Simulation summary

Crystal; Space group; Case; Method; Remark; Result
PbSi7C8; P3m1; ε_[0001] = -2%, uniaxial; DFT (PBE); -; "a 3.178 angstrom; lattice parameter c 20.52 angstrom; D_calc 4.625 g/cm³; mean nearest-neighbor separation 1.885 angstrom; smallest first-neighbour distance of silicon 1.815 angstrom; distance from silicon to the furthest atom in its first coordination sphere 1.931 angstrom"
ordered MnSe0.5Te0.5; P-6m2; +1.6% biaxial strain parallel to (0001); PET-OMat-S (machine-learned potential); -; "strain energy E_s 2.111 meV per atom; mean in-plane stress σ_∥ (positive = tensile) 0.848 GPa"
Mg4HfSnO8; C2/m; -; rVV10; -; conduction-band effective mass 0.35 m_0
EuYN2; P-6m2; at 5 GPa; DFT (PBEsol); -; "a 3.974 angstrom; lattice parameter c 4.880 angstrom; D_calc 6.689 g/cm³; mean nearest-neighbor separation 2.295 angstrom; average Eu-site bond length (5 nearest neighbors) 2.353 angstrom"
Ti3Mo3Al4; Amm2; -; DFT (PBEsol); -; distance from titanium to the furthest atom in its first coordination sphere 3.345 angstrom
Sn4GeSi7; Cm; ε_[010] = +1%, uniaxial; GFN1-xTB (tight binding); -; cell volume per atom 25 Å^3/atom
CuIn4AuSn4; C2; -; PBE+D3; doubtful: it includes the strain energy of another functional's geometry; E_form 0.0 eV per atom
Ag2AlGaS4; I-4; -; PET-MAD-S 1.6 (machine-learned potential); -; softest optical mode frequency at q = 0 (negative if unstable) 42.50 cm⁻¹